Simulation summary

Si: silicon with 3 N added, in charge state +1, structure 0753b8 | PBEsol | ΔE vs. initial structure: 0.53 eV
HfO2: monoclinic HfO2 with 3 C, 1 F and 1 H added, and 3 O removed, in charge state +2, structure 357b05 | PBEsol | ΔE vs. initial structure: -4.88 eV
SiC: 4H-SiC with 2 C and 1 O added, and 1 Si removed, in charge state −1, structure ad5ee1 | PBEsol | ΔE vs. initial structure: 0.50 eV
InP: InP with 1 Si and 2 H added, and 2 In removed, structure 6c9e5c | PBEsol | ΔE vs. initial structure: -1.26 eV
Al2O3: α-Al2O3 with 1 C, 1 N and 1 O added, and 2 Al removed, in charge state −1, structure 6a9777 | PBEsol | ΔE vs. initial structure: -0.20 eV
AlN: AlN with 1 C and 2 O added, and 2 N removed, structure 382cfc | PBEsol | ΔE vs. initial structure: -1.02 eV
TiN: the TiN(001) surface with 1 Cl and 2 H added, and 1 N removed, structure 0fa30d | r²SCAN | ΔE vs. initial structure: -0.73 eV
GaN: GaN with 2 C and 1 Si added, and 1 Ga and 1 N removed, in charge state +2, structure ade66b | PBEsol | ΔE vs. initial structure: -0.51 eV
MgO: MgO with 2 B and 1 N added, and 1 Mg and 1 O removed, in charge state +1, structure 2a91cc | PBEsol | ΔE vs. initial structure: -5.55 eV
SiO2: α-quartz with 1 O and 3 H added, and 1 Si removed, structure ae33c9 | PBEsol | ΔE vs. initial structure: -11.56 eV
ZrO2: monoclinic ZrO2 with 1 C and 2 Si added, and 2 Zr removed, structure da3343 | PBEsol | ΔE vs. initial structure: -0.93 eV
Cu: the Cu(100) surface with 1 Cu, 1 O and 1 H added, structure 0b3895 | PBEsol | ΔE vs. initial structure: -1.05 eV